PET-MAD-S 1.6 (machine-learned potential) gives beta-Mn-type Mo3Al2C ((110) in-plane biaxial strain of -1.5%) a strain energy of 8.084 meV/atom and a mean biaxial stress (tension positive) of -6.712 GPa.
hybrid DFT (HSE06) predicts that NiAg5In4 [C2/m] ((001) plane strained biaxially by +2.4%, remaining dimensions unchanged) (remark: doubtful) has a strain energy of 9.736 meV/atom.